Calculated properties

We ran DFT (r2SCAN) on Au2Ca2La (Pmmn) and found that its resistivity times mean free path along worst axis is 41.7 ×10⁻¹⁶ Ω m².

When NbRu2Si (P4/mmm) is calculated with DFT (r2SCAN), the resistivity times mean free path along worst axis is 23.6 ×10⁻¹⁶ Ω m².

When IrNiO6Te (P-31c) is calculated with r²SCAN+U, the resistivity times mean free path along worst axis is 150 ×10⁻¹⁶ Ω m² and the spin polarisation of current is -100 %.

We ran r²SCAN+rVV10 on S4Sr3Y (Cmmm) and found that its resistivity times mean free path along worst axis is 33.9 ×10⁻¹⁶ Ω m².